Crystal; Symmetry; Method; C33 [GPa]; C44 [GPa]; νH; Isotropic aggregate VP [km s⁻¹]; Aggregate shear-wave velocity VS [km s⁻¹]; Elastic-constant Debye temperature TD [K]
Ag₂CdTe₄Ti; I-42m, tetragonal; GGA-PBEsol; 54.19; 9.90; 0.416; 3.162; 1.199; 128.6
Li₅PSe; P4/mmm, tetragonal; GGA-PBEsol; 67.78; 47.97; 0.160; 6.132; 3.900; 519.1